Hf2ReAl (Fm-3m, cubic), (1 1 1) face; r²SCAN+rVV10; E_vac − EF 4.17 eV
alpha-ThSi2-type calcium disilicide, (1 1 2) face; r2SCAN; E_vac − EF 3.96 eV